Computed values

We ran PBEsol on HSE06 geometries on the oxygen-niobium pair (O_i–Nb_Hf) in baddeleyite-type HfO2 (charge 0, spin 1/2, about C1 symmetry, nucleus: Hf with 8 O at 2.06 to 2.34 Å, 2.11 Å from the atom with the most spin) (remark: this charge is never the stable one; the isotropic part lacks core polarization) and found that its ¹⁷⁷Hf isotropic hyperfine parameter a_iso is -20.8 MHz and its ¹⁷⁷Hf anisotropic hyperfine parameter b (A∥ = a + 2b) is -0.51 MHz.